Calculated properties

According to DFT-PBE, Cr2Rh4ZnGe (P4/mmm) has a ΔHf of -0.30 eV atom⁻¹.